- interstitial hydrogen in amorphous InGaZnO4 quenched at 3 K/ps, Fermi level at the conduction band edge, relative to ½H2: HSE (remark: a learned potential made the glass; the activation energy is too high, to judge by measurements) SD over samples of E_f,min + Em,LR, q = +1 0.10 eV